First-principles data

Q: What does PBEsol give for Mo3CuAl2 in P2/m?
A: The density of states N(E) averaged over approximately EF ± 0.2 eV is 0.526 states/eV per atom, the direction-averaged Drude plasma frequency is 5.610 eV and the orientation-averaged ρλ product is 9.824 10⁻¹⁶ Ω m².

Task: estimate the LDA result for Sb2AsS2 in C2/m (at 2 GPa).
Answer: density of states N(E) averaged over approximately EF ± 0.2 eV 0.042 states/eV per atom

Q: What does r2SCAN give for YZnGa in No. 186 (at p = 12 GPa)?
A: The density of states N(E) averaged over approximately EF ± 0.2 eV is 0.122 states/eV per atom.

Task: estimate the r2SCAN result for Al8Ge in I4/mmm.
Answer: density of states N(E) averaged over approximately EF ± 0.2 eV 0.378 states/eV per atom